formula & case & method & remark & segregation energy from a substitutional site in bulk Rh (negative if bound) (most stable site) [eV] \\
\hline
Sc impurity at the Sigma 11 (113) symmetric tilt boundary about [1$\bar{1}$0] in fcc Rh & solute concentration at the boundary of 1 atom/0.84 nm² & DFT-PBEsol & the same calculation in r2SCAN missed its lab check & -0.27 \\